First-principles data

InGaZnO₄ (amorphous, quench rate = 270 K/ps), Zn atom (bonded to 4 O; 2.58 Å from the defect) at interstitial H (charge -1; as a hydroxyl; nearest metals Ga at 2.5 Å, Zn at 2.6 Å, Zn at 2.7 Å, In at 2.7 Å and Zn at 2.8 Å) by DFT-r2SCAN (remark: such values missed their lab check; a learned potential made the glass; it may ionize in a larger cell; metals trap two of the electrons, and in HSE06 such forms are almost never as stable as charge +1; includes a lasting rearrangement of the glass) => QCC C_Q for Zn-67 -22.5 MHz, electric field gradient asymmetry parameter 0.27